Calculated properties

When a neutral Cd vacancy in CdHg2S3 (I-4m2) (30-atom cell, from the pure elements) is calculated with MS-B86bl (remark: doubtful: it includes the strain energy of another functional's geometry), the defect formation enthalpy ΔH<sub>f</sub> is 3.3 eV.
We ran HSE06 on Y-site Sc (Sc<sub>Y</sub>) in double perovskite MoYBa<sub>2</sub>O<sub>6</sub> (1 in 4) and found that its substitution energy is -0.2 eV.
We ran PET-OMat-S (machine-learned potential) on Sr-site Ca (Ca<sub>Sr</sub>) in Sn<sub>3</sub>PdSr (#107) (1 in 5) and found that its substitution energy is 0.5 eV.
When a (001)-oriented film of CuNiTe (about 12 Å thick (on the ordered crystal's own axes), with Fe for the outermost Cu) is calculated with r2SCAN, the density of electronic states g(E) within roughly 0.2 eV on either side of the Fermi level is 0.636 states/eV per atom, the spin polarisation in the vicinity of the Fermi level is -33.26 % and the largest on-site spin moment is 3.113 μ_B.
When In-site Ga (Ga<sub>In</sub>) (site 1 of 4) in In<sub>2</sub>SeS (#186) (1 in 24) is calculated with r2SCAN+D3(BJ), the cell parameter a is 3.936 angstrom, the c lattice constant is 33.11 angstrom, the average nearest-neighbor distance at the 4-coordinate dopant site is 2.506 angstrom and the ΔV/V (per-atom volumes) is -0.763 %.
When a (11-20)-oriented YSr<sub>2</sub>SbO<sub>6</sub> surface (#148) (5.9 Å film) is calculated with HSE06, the ionization potential is 6.2 eV.
When the (10-10) surface of ZrV2 (P63/mmc) (4.5 Å film) is calculated with HSE06, the WF is 3.5 eV.
When CoRh<sub>3</sub>Zr<sub>4</sub> (#6) is calculated with r2SCAN+rVV10, the density of electronic states g(E) within roughly 0.4 eV on either side of the Fermi level is 0.607 states/eV per atom.
We ran N12 on In-site Ge (Ge<sub>In</sub>) (site 1 of 4) in AlIn<sub>2</sub>As<sub>3</sub> (#1) (1 in 12) (remark: doubtful: it includes the strain energy of another functional's geometry) and found that its substitution energy is 0.8 eV.
We ran r2SCAN on NaOsO3 (Pnma) and found that its density of electronic states g(E) within roughly 0.4 eV on either side of the Fermi level is 0.607 states/eV per atom.
When GaAgMgCa (#216) is calculated with HSE06, the density of electronic states g(E) within roughly 0.2 eV on either side of the Fermi level is 0.403 states/eV per atom and the average v<sub>F</sub> is 8.284 10⁵ m/s.
When a (010)-oriented film of Rh<sub>2</sub>Cr (about 14 Å thick ({10-10} on the underlying hexagonal axes)) is calculated with r2SCAN, the WF is 5.0 eV.
We ran rev-vdW-DF2 on a free-standing 2D crystal of PtNa<sub>2</sub>I<sub>6</sub> (#148) (1 layer) and found that its energy of cleavage is 0.2 J/m².
When a neutral Cd antisite on the Zn site (Cd<sub>Zn</sub>) (site 5 of 5) in Zn<sub>5</sub>Cd<sub>3</sub>Te<sub>8</sub> (#160) (48-atom cell) is calculated with HSE06, the mean outward relaxation of the nearest neighbours around the defect is 0.131 angstrom and the largest displacement magnitude among host-lattice atoms is 0.140 angstrom.
When AuYSrSe<sub>2</sub>S (#6) is calculated with r2SCAN, the atomic volume is 25 Å³ per atom.
When a neutral As-on-Te antisite in IrAsTe (P21/c) (24-atom cell) is calculated with HSE06, the calculated max. energy gap near E<sub>F</sub> is 0.518 eV and the calculated E<sub>LUMO</sub> − E<sub>HOMO</sub> is 0.000 eV.
We ran r2SCAN on the (11-20) surface of LaAg2Zn (R-3m) (4.6 Å film) and found that its mean distance to the closest neighbouring atom is 2.814 angstrom, its slab thickness between the outermost nuclei is 2.668 angstrom and its minimum nearest-neighbour distance is 2.725 angstrom.
We ran HSE06 on Ti<sub>2</sub>HfB<sub>4</sub> (#71) and found that its density of electronic states g(E) within roughly 0.4 eV on either side of the Fermi level is 0.237 states/eV per atom.
When a (110)-oriented Zr<sub>2</sub>Hf<sub>3</sub>C<sub>2</sub>N<sub>3</sub> surface (#107) (9.1 Å film) is calculated with r2SCAN+SOC, the density of electronic states g(E) within roughly 0.2 eV on either side of the Fermi level is 0.191 states/eV per atom.
When Cr substituting for Ta in Ta3Sn (Pm-3n) (1 in 24) is calculated with MS-PBEl (remark: doubtful: it includes the strain energy of another functional's geometry), the substitution energy is 0.7 eV.
We ran r2SCAN on a neutral Te monovacancy (V<sub>Te</sub>) (site 2 of 2) in La<sub>4</sub>Te<sub>3</sub>S (#166) (32-atom cell) and found that its mean outward relaxation of the nearest neighbours around the defect is -0.032 angstrom and its largest displacement magnitude among host-lattice atoms is 0.084 angstrom.
When a (010)-oriented Ba<sub>2</sub>CN<sub>2</sub>Br<sub>2</sub> surface (#12) (11.5 Å film) is calculated with HSE06, the ionization potential is 5.3 eV.
We ran r2SCAN on a (11-20)-oriented Ge<sub>3</sub>SeTe<sub>2</sub> surface (#156) (4.1 Å film) and found that its surface energy is 0.2 J/m².
When a (100)-oriented GaNiFeNb surface (#119) (5.8 Å film) is calculated with mBEEF (remark: doubtful: it includes the strain energy of another functional's geometry), the surface energy is 2.5 J/m².